{"formula": "wurtzite GaN with Ca on 12.5% of the cation sites and Zr on 12.5% of the cation sites", "case": "stress-free, one quasi-random Ga36Ca6Zr6N48 cell", "xc": "PBEsol", "remark": "not checked against measurements", "clamped static relative permittivity perpendicular to the c axis": 11.77, "static relative permittivity εr along c at constant strain": 14.12}
{"formula": "O-doped wurtzite AlN with O on 6.25% of anion sites and charge-compensating vacancies on 2.08% of cation sites", "case": "-1% biaxially strained (0001) film, modeled with a cell of Al₄₇N₄₅O₃", "xc": "PBEsol", "remark": "not checked against measurements", "clamped static relative permittivity perpendicular to the c axis": 7.90, "static relative permittivity εr along c at constant strain": 9.63}
{"formula": "Mg/W co-substituted wurtzite AlN with cation-site fractions of 25% Mg and 8.33% W", "case": "σ = 0, single SQS configuration, Al₃₂Mg₁₂W₄N₄₈", "xc": "r²SCAN", "clamped static relative permittivity perpendicular to the c axis": 9.45, "static relative permittivity εr along c at constant strain": 11.48}
{"formula": "Be/Sn co-substituted wurtzite AlN with cation-site fractions of 12.5% Be and 12.5% Sn", "case": "σ = 0, single SQS configuration, Al₃₆Be₆Sn₆N₄₈", "xc": "r²SCAN", "clamped static relative permittivity perpendicular to the c axis": 9.14, "static relative permittivity εr along c at constant strain": 10.73}
{"formula": "wurtzite ZnO:Ga with 8.33% cation-site substitution and 4.17% of cation sites vacant for charge compensation", "case": "σ = 0, single SQS configuration, Zn₄₂Ga₄O₄₈", "xc": "LDA", "remark": "not checked against measurements", "clamped static relative permittivity perpendicular to the c axis": 9.28, "static relative permittivity εr along c at constant strain": 10.46}
{"formula": "Sc-substituted wurtzite AlN (16.7% cation-site substitution)", "case": "(0001) film, equibiaxial strain -1%, one SQS realization, cell contents Al₄₀Sc₈N₄₈", "xc": "LDA", "remark": "not checked against measurements", "clamped static relative permittivity perpendicular to the c axis": 8.83, "static relative permittivity εr along c at constant strain": 10.95}
{"formula": "Mg/Mo co-substituted wurtzite AlN with cation-site fractions of 25% Mg and 8.33% Mo", "case": "σ = 0, single SQS configuration, Al₃₂Mg₁₂Mo₄N₄₈", "xc": "HSE06", "clamped static relative permittivity perpendicular to the c axis": 9.75, "static relative permittivity εr along c at constant strain": 11.77}
{"formula": "Ca/Ta co-substituted wurtzite GaN with cation-site fractions of 25% Ca and 12.5% Ta", "case": "σ = 0, single SQS configuration, Ga₃₀Ca₁₂Ta₆N₄₈", "xc": "r²SCAN", "remark": "not checked against measurements", "clamped static relative permittivity perpendicular to the c axis": 12.04, "static relative permittivity εr along c at constant strain": 14.83}
{"formula": "Be/Sn co-substituted wurtzite AlN with cation-site fractions of 4.17% Be and 4.17% Sn", "case": "σ = 0, single SQS configuration, Al₄₄Be₂Sn₂N₄₈", "xc": "r2SCAN+rVV10", "clamped static relative permittivity perpendicular to the c axis": 8.11, "static relative permittivity εr along c at constant strain": 9.52}
{"formula": "wurtzite-phase Al₀.₆₇Sc₀.₃₃N in which phosphorus occupies 2.08% of the anion positions", "case": "σ = 0, single SQS configuration, Al₃₂Sc₁₆PN₄₇", "xc": "r²SCAN", "clamped static relative permittivity perpendicular to the c axis": 9.68, "static relative permittivity εr along c at constant strain": 13.44}
{"formula": "wurtzite GaN with Zn on 4.17% of the cation sites and O on 4.17% of the anion sites", "case": "σ = 0, single SQS configuration, Ga₄₆Zn₂N₄₆O₂", "xc": "HSE06", "remark": "not checked against measurements", "clamped static relative permittivity perpendicular to the c axis": 9.33, "static relative permittivity εr along c at constant strain": 10.35}
{"formula": "Zn/Hf co-substituted wurtzite AlN with cation-site fractions of 8.33% Zn and 8.33% Hf", "case": "(0001) film, equibiaxial strain +3%, one SQS realization, cell contents Al₄₀Zn₄Hf₄N₄₈", "xc": "r²SCAN", "remark": "not checked against measurements", "clamped static relative permittivity perpendicular to the c axis": 9.20, "static relative permittivity εr along c at constant strain": 12.35}
{"formula": "Dy-substituted wurtzite AlN (16.7% cation-site substitution)", "case": "σ = 0, single SQS configuration, Al₄₀Dy₈N₄₈", "xc": "r2SCAN+rVV10", "clamped static relative permittivity perpendicular to the c axis": 9.11, "static relative permittivity εr along c at constant strain": 11.20}
{"formula": "wurtzite AlN with Mg on 16.7% of the cation sites and Hf on 16.7% of the cation sites", "case": "(0001) film at +1% biaxial strain, one quasi-random Al32Mg8Hf8N48 cell", "xc": "PBEsol", "remark": "not checked against measurements", "clamped static relative permittivity perpendicular to the c axis": 9.61, "static relative permittivity εr along c at constant strain": 13.57}
{"formula": "wurtzite Al0.75Sc0.25N with Ca on 2.08% of the cation sites and Zr on 2.08% of the cation sites", "case": "stress-free, one quasi-random Al34Sc12ZrCaN48 cell", "xc": "r2SCAN+rVV10", "clamped static relative permittivity perpendicular to the c axis": 9.34, "static relative permittivity εr along c at constant strain": 12.41}
{"formula": "B-substituted wurtzite Ga₀.₇₅Sc₀.₂₅N (8.33% cation-site substitution)", "case": "σ = 0, single SQS configuration, Ga₃₂Sc₁₂B₄N₄₈", "xc": "PBEsol", "remark": "not checked against measurements", "clamped static relative permittivity perpendicular to the c axis": 11.84, "static relative permittivity εr along c at constant strain": 13.44}
{"formula": "B-substituted wurtzite AlN (16.7% cation-site substitution)", "case": "(0001) film, equibiaxial strain 0%, one SQS realization, cell contents Al₄₀B₈N₄₈", "xc": "r2SCAN+rVV10", "remark": "not checked against measurements", "clamped static relative permittivity perpendicular to the c axis": 8.67, "static relative permittivity εr along c at constant strain": 10.05}
{"formula": "Ca/Zr co-substituted wurtzite AlN with cation-site fractions of 16.7% Ca and 16.7% Zr", "case": "(0001) film, equibiaxial strain 0%, one SQS realization, cell contents Al₃₂Ca₈Zr₈N₄₈", "xc": "LDA", "remark": "not checked against measurements", "clamped static relative permittivity perpendicular to the c axis": 10.67, "static relative permittivity εr along c at constant strain": 13.76}
{"formula": "wurtzite Al₀.₆₇Sc₀.₃₃N with Ca on 4.17% of the cation sites and O on 4.17% of the anion sites", "case": "σ = 0, single SQS configuration, Al₃₀Sc₁₆Ca₂N₄₆O₂", "xc": "LDA", "clamped static relative permittivity perpendicular to the c axis": 9.95, "static relative permittivity εr along c at constant strain": 15.47}
{"formula": "Ca-substituted wurtzite ZnO (25% cation-site substitution)", "case": "(0001) film, equibiaxial strain -1%, one SQS realization, cell contents Zn₃₆Ca₁₂O₄₈", "xc": "r2SCAN+rVV10", "remark": "not checked against measurements", "clamped static relative permittivity perpendicular to the c axis": 8.23, "static relative permittivity εr along c at constant strain": 9.83}
{"formula": "wurtzite GaN with Mg on 25% of the cation sites and Sn on 25% of the cation sites", "case": "stress-free, one quasi-random Ga24Mg12Sn12N48 cell", "xc": "LDA", "remark": "not checked against measurements; the gap is narrow, which makes responses unsure", "clamped static relative permittivity perpendicular to the c axis": 10.92, "static relative permittivity εr along c at constant strain": 12.32}
{"formula": "wurtzite AlN with Y on 16.7% of the cation sites", "case": "(0001) film at -3% biaxial strain, one quasi-random Al40Y8N48 cell", "xc": "r2SCAN+rVV10", "remark": "not checked against measurements", "clamped static relative permittivity perpendicular to the c axis": 8.95, "static relative permittivity εr along c at constant strain": 10.56}
{"formula": "Gd-substituted wurtzite Al₀.₆₇Sc₀.₃₃N (12.5% cation-site substitution)", "case": "σ = 0, single SQS configuration, Al₂₆Sc₁₆Gd₆N₄₈", "xc": "LDA", "clamped static relative permittivity perpendicular to the c axis": 10.98, "static relative permittivity εr along c at constant strain": 15.82}
{"formula": "Ca/Hf co-substituted wurtzite AlN with cation-site fractions of 16.7% Ca and 16.7% Hf", "case": "(0001) film, equibiaxial strain +2%, one SQS realization, cell contents Al₃₂Ca₈Hf₈N₄₈", "xc": "LDA", "remark": "not checked against measurements", "clamped static relative permittivity perpendicular to the c axis": 10.36, "static relative permittivity εr along c at constant strain": 13.79}
{"formula": "Sr/Sn co-substituted wurtzite AlN with cation-site fractions of 8.33% Sr and 8.33% Sn", "case": "σ = 0, single SQS configuration, Al₄₀Sr₄Sn₄N₄₈", "xc": "r2SCAN+rVV10", "clamped static relative permittivity perpendicular to the c axis": 8.90, "static relative permittivity εr along c at constant strain": 11.02}
{"formula": "wurtzite Al0.83Sc0.17N with Lu on 2.08% of the cation sites", "case": "stress-free, one quasi-random Al39Sc8LuN48 cell", "xc": "HSE06", "clamped static relative permittivity perpendicular to the c axis": 8.60, "static relative permittivity εr along c at constant strain": 10.88}
{"formula": "Li/Al co-substituted wurtzite ZnO with cation-site fractions of 16.7% Li and 16.7% Al", "case": "σ = 0, single SQS configuration, Zn₃₂Li₈Al₈O₄₈", "xc": "HSE06", "remark": "not checked against measurements", "clamped static relative permittivity perpendicular to the c axis": 8.30, "static relative permittivity εr along c at constant strain": 9.11}
{"formula": "wurtzite GaN with B on 16.7% of the cation sites", "case": "stress-free, one quasi-random Ga40B8N48 cell", "xc": "r2SCAN+rVV10", "remark": "not checked against measurements", "clamped static relative permittivity perpendicular to the c axis": 9.95, "static relative permittivity εr along c at constant strain": 11.84}
{"formula": "La-substituted wurtzite AlN (33.3% cation-site substitution)", "case": "(0001) film, equibiaxial strain +1%, one SQS realization, cell contents Al₃₂La₁₆N₄₈", "xc": "PBEsol", "remark": "not checked against measurements", "clamped static relative permittivity perpendicular to the c axis": 16.87, "static relative permittivity εr along c at constant strain": 19.06}
{"formula": "Sc-substituted wurtzite AlN (33.3% cation-site substitution)", "case": "σ = 0, single SQS configuration, Al₃₂Sc₁₆N₄₈", "xc": "PBEsol", "clamped static relative permittivity perpendicular to the c axis": 9.97, "static relative permittivity εr along c at constant strain": 13.91}
{"formula": "wurtzite-type AlN substituted with magnesium on 18.8% of the cation sites and compensating nitrogen vacancies on 6.25% of the nitrogen sites", "case": "σ = 0, single SQS configuration, Al₃₉Mg₉N₄₅", "xc": "r2SCAN+rVV10", "clamped static relative permittivity perpendicular to the c axis": 8.02, "static relative permittivity εr along c at constant strain": 10.01}
{"formula": "wurtzite Al0.75Sc0.25N with Si on 6.25% of the cation sites and compensating vacancies on 2.08% of the cation sites", "case": "stress-free, one quasi-random Al32Sc12Si3N48 cell", "xc": "PBEsol", "clamped static relative permittivity perpendicular to the c axis": 9.82, "static relative permittivity εr along c at constant strain": 13.14}